{"formula": "pristine Cu(111)", "case": "one impact of a neutral 25 eV Kr atom, incident along the normal, on a line that passes 0.71 Å from Cu at the top and 1.90 Å from Cu at the top, slab at 0 K", "xc": "r2SCAN molecular dynamics", "remark": "one trajectory, not a mean", "maximum depth d_max of Kr below the topmost host atom (negative above it) [Å]": -0.74, "distance of closest approach between the projectile and any Cu atom [Å]": 1.61, "highest recoil energy among the slab's copper atoms [eV]": 12.71}